Simulation summary

an intermediate of the gas-phase addition MoO2Br2 + BH3 → MoH(O)(BH2O)Br2 (singlet, with both the old and the new bonds) was studied in ωB97X-D3(BJ), where its entropy relative to the separated reactants at 298 K and 1 bar equals -145.9 J/(mol K), its Mo–B bond length (additional bond between the reactants) equals 2.39 Å, its Mayer bond order (MBO) of the additional Mo–B bond linking the reactants equals 0.28 and its overall charge on the first reactant's atoms by Hirshfeld (stockholder) partitioning equals 0.09 e.
Within ωB97X-D3(BJ), a gas-phase ligand-exchange intermediate (reactants InCl3 + BH3, products InHCl2 + BH2Cl) (singlet, with both the old and the new bonds) is found to have an entropy relative to the separated reactants at 298 K and 1 bar of -128.7 J/(mol K), an In–B bond length (additional bond between the reactants) of 2.61 Å, a Mayer bond order (MBO) of the additional In–B bond linking the reactants of 0.17 and an overall charge on the first reactant's atoms by Hirshfeld (stockholder) partitioning of 0.16 e.
Within ωB97X-D3(BJ), the reactant-side complex along the gas-phase abstraction path from BCl3 + SiCl3 to BCl2 + SiCl4 (doublet) is found to have an entropy relative to the separated reactants at 298 K and 1 bar of -167.0 J/(mol K), a B–Si bond length (additional bond between the reactants) of 2.27 Å, a Mayer bond order (MBO) of the additional B–Si bond linking the reactants of 0.47, an overall charge on the first reactant's atoms by Hirshfeld (stockholder) partitioning of -0.13 e and a net spin population on the first reactant fragment of 0.54.
Within ωB97X-D3(BJ), an intermediate of the gas-phase ligand exchange Rh(CH2CHCHCH2)Cp + Al(CH3)3 → Rh(CH2CHCHCH2)(CH3) + Al(CH3)2Cp (singlet, with both the old and the new bonds) is found to have an entropy relative to the separated reactants at 298 K and 1 bar of -198.2 J/(mol K), a Rh–Al bond length (additional bond between the reactants) of 2.60 Å, a Mayer bond order (MBO) of the additional Rh–Al bond linking the reactants of 0.26 and an overall charge on the first reactant's atoms by Hirshfeld (stockholder) partitioning of 0.21 e.